Calculated properties

We ran r2SCAN on YMg$_{11}$Pd (C2/m) and found that its σ$_{abs}$/V for a small spherical nanoparticle in water at λ = 400–700 nm is 13 μm²/μm³ and its σ$_{abs}$/V for a small spherical nanoparticle in water at λ = 700–1350 nm is 3.7 μm²/μm³.
When HfNbZn2 (P4/mmm) is calculated with r2SCAN, the σ$_{abs}$/V for a small spherical nanoparticle in water at λ = 400–700 nm is 14 μm²/μm³ and the σ$_{abs}$/V for a small spherical nanoparticle in water at λ = 700–1350 nm is 6.6 μm²/μm³.
When CaPd2Pt3 (P6/mmm) is calculated with r2SCAN, the σ$_{abs}$/V for a small spherical nanoparticle in water at λ = 400–700 nm is 17 μm²/μm³ and the σ$_{abs}$/V for a small spherical nanoparticle in water at λ = 700–1350 nm is 3.7 μm²/μm³.
When BaPd$_{2}$Si$_{4}$ (I4/mmm) is calculated with r2SCAN, the σ$_{abs}$/V for a small spherical nanoparticle in water at λ = 400–700 nm is 26 μm²/μm³ and the σ$_{abs}$/V for a small spherical nanoparticle in water at λ = 700–1350 nm is 5.1 μm²/μm³.
When GaAlBi2 (I-42d) is calculated with r²SCAN+rVV10, the σ$_{abs}$/V for a small spherical nanoparticle in water at λ = 400–700 nm is 9.6 μm²/μm³ and the σ$_{abs}$/V for a small spherical nanoparticle in water at λ = 700–1350 nm is 2.8 μm²/μm³.
We ran r2SCAN on Hf$_{2}$NiRu (P4/mmm) and found that its σ$_{abs}$/V for a small spherical nanoparticle in water at λ = 400–700 nm is 13 μm²/μm³ and its σ$_{abs}$/V for a small spherical nanoparticle in water at λ = 700–1350 nm is 6.6 μm²/μm³.
When Ce$_{2}$Si$_{7}$ (Cmmm) is calculated with r2SCAN, the σ$_{abs}$/V for a small spherical nanoparticle in water at λ = 400–700 nm is 8.4 μm²/μm³ and the σ$_{abs}$/V for a small spherical nanoparticle in water at λ = 700–1350 nm is 2.8 μm²/μm³.
When Ti2TaNb2B6 (Cmmm) is calculated with r2SCAN, the σ$_{abs}$/V for a small spherical nanoparticle in water at λ = 400–700 nm is 13 μm²/μm³ and the σ$_{abs}$/V for a small spherical nanoparticle in water at λ = 700–1350 nm is 5.1 μm²/μm³.
We ran r2SCAN on Pd$_{8}$PtSb$_{2}$ (Immm) and found that its σ$_{abs}$/V for a small spherical nanoparticle in water at λ = 400–700 nm is 18 μm²/μm³ and its σ$_{abs}$/V for a small spherical nanoparticle in water at λ = 700–1350 nm is 4.4 μm²/μm³.
We ran r2SCAN on Pt$_{7}$SnGe$_{2}$ (I4/mmm) and found that its σ$_{abs}$/V for a small spherical nanoparticle in water at λ = 400–700 nm is 14 μm²/μm³ and its σ$_{abs}$/V for a small spherical nanoparticle in water at λ = 700–1350 nm is 4.3 μm²/μm³.
We ran r2SCAN on NdScGe (I4/mmm) and found that its σ$_{abs}$/V for a small spherical nanoparticle in water at λ = 400–700 nm is 16 μm²/μm³ and its σ$_{abs}$/V for a small spherical nanoparticle in water at λ = 700–1350 nm is 4.4 μm²/μm³.
When CrB-type niobium monoboride is calculated with r2SCAN, the σ$_{abs}$/V for a small spherical nanoparticle in water at λ = 400–700 nm is 14 μm²/μm³ and the σ$_{abs}$/V for a small spherical nanoparticle in water at λ = 700–1350 nm is 4.6 μm²/μm³.